Calculated properties

DFT (r2SCAN) gives scheelite-type VSmO4 a constant-volume specific heat capacity at 298 K of 0.419 J g⁻¹ K⁻¹.
DFT (r2SCAN) predicts that Ba3Ca2Si2N6 (C2/c) has a constant-volume specific heat capacity at 298 K of 0.394 J g⁻¹ K⁻¹.